corundum-type Mg4Ta2O9 by r2SCAN (on a learned potential's structures, which DFT didn't relax again where its forces were small, with any size correction from that potential's own relaxations) -> Em (O vacancy, 3D) 1.82 eV
Sr2Y2O5 in C2/m by r2SCAN (on a learned potential's structures, which DFT didn't relax again where its forces were small, with any size correction from that potential's own relaxations) -> Em (O vacancy, 3D) 2.33 eV
orthorhombic perovskite CaHfO3 by r2SCAN (on a learned potential's structures, which DFT didn't relax again where its forces were small, with any size correction from that potential's own relaxations) -> Em (O vacancy, 3D) 0.75 eV
clinopyroxene CaMgGe2O6 by r2SCAN (on a learned potential's structures, which DFT didn't relax again where its forces were small, with any size correction from that potential's own relaxations) (remark: here with no correction for the supercell's size) -> Em (O vacancy, 3D) 2.70 eV